Computed values

According to r²SCAN, YZr₄O₉ in P1 (at 10 gigapascals) has a volume of 11.7 Å³/atom.
At the GGA-PBEsol level, LaYCo2Ge2Si4 in Amm2 shows an elastic Debye temperature of 442.2 K.